- orthorhombic PdI₂Br (Pmmn): r2SCAN+rVV10 wavelength (dip in reflectance) 440 nm, reflectance (dip in reflectance) 36 %
- trigonal Sn₂Zn₂CaSr (P-3m1): DFT-r2SCAN wavelength (dip in reflectance) 420 nm, reflectance (dip in reflectance) 40 %
- ScMgRhGa (F-43m): DFT-r2SCAN wavelength (dip in reflectance) 600 nm, reflectance (dip in reflectance) 33 %
- hexagonal In₃Mg₆Sr₂ (P-62m): DFT-r2SCAN wavelength (dip in reflectance) 550 nm, reflectance (dip in reflectance) 55 %
- rhombohedral Al₂V₅C₃ (R-3m): DFT-r2SCAN wavelength (dip in reflectance) 530 nm, reflectance (dip in reflectance) 44 %
- monoclinic Pb₂K₅S₅ (C2/m): r2SCAN+rVV10 wavelength (dip in reflectance) 740 nm, reflectance (dip in reflectance) 11 %
- monoclinic Pd₂Ca₃Si₄ (C2/m): DFT-r2SCAN wavelength (dip in reflectance) 510 nm, reflectance (dip in reflectance) 41 %
- tetragonal IrLaSbO (P4/nmm): DFT-r2SCAN wavelength (dip in reflectance) 430 nm, reflectance (dip in reflectance) 32 %
- tetragonal Rh₂CrO₆ (P4₂/mnm): DFT-r2SCAN wavelength (dip in reflectance) 670 nm, reflectance (dip in reflectance) 19 %
- tetragonal CuRhTi₄ (P4/mmm): DFT-r2SCAN wavelength (dip in reflectance) 400 nm, reflectance (dip in reflectance) 43 %
- tetragonal BiAu₂Mg₃ (P4/mmm): DFT-r2SCAN wavelength (dip in reflectance) 520 nm, reflectance (dip in reflectance) 78 %
- cubic Ta₃CrBa₄O₁₂ (Im-3m): r2SCAN+U wavelength (dip in reflectance) 710 nm, reflectance (dip in reflectance) 2 %
- hexagonal AlCuPdMg₃Y₃ (P-6): DFT-r2SCAN wavelength (dip in reflectance) 670 nm, reflectance (dip in reflectance) 59 %
- Sr3Al2Sn3 (Cmcm): DFT-r2SCAN wavelength (dip in reflectance) 720 nm, reflectance (dip in reflectance) 44 %
- fluorite-type In₂Pt: DFT-r2SCAN wavelength (dip in reflectance) 460 nm, reflectance (dip in reflectance) 34 %
- hexagonal Sn₃Pt₂IrY₃ (P-62m): DFT-r2SCAN wavelength (dip in reflectance) 460 nm, reflectance (dip in reflectance) 43 %
- cubic Pd₂TiSc (Fm-3m): DFT-r2SCAN wavelength (dip in reflectance) 480 nm, reflectance (dip in reflectance) 25 %
- tetragonal Ba₃Ge₂Te₆ (I4/mmm): r2SCAN+rVV10 wavelength (dip in reflectance) 610 nm, reflectance (dip in reflectance) 20 %
- orthorhombic Ga₈Cu₃Ba₃ (Immm): DFT-r2SCAN wavelength (dip in reflectance) 720 nm, reflectance (dip in reflectance) 54 %
- tetragonal SnAg₂SrGe (I4mm): DFT-r2SCAN wavelength (dip in reflectance) 670 nm, reflectance (dip in reflectance) 35 %
- tetragonal SnAg₂Mg (P4/mmm): DFT-r2SCAN wavelength (dip in reflectance) 700 nm, reflectance (dip in reflectance) 61 %
- rhombohedral ScLaSb₂ (R-3m): r2SCAN+rVV10 wavelength (dip in reflectance) 510 nm, reflectance (dip in reflectance) 40 %
- monoclinic Y₄GeSb₂As (P2/m): r2SCAN+rVV10 wavelength (dip in reflectance) 480 nm, reflectance (dip in reflectance) 28 %
- GeS (Pmma): r2SCAN+rVV10 wavelength (dip in reflectance) 560 nm, reflectance (dip in reflectance) 20 %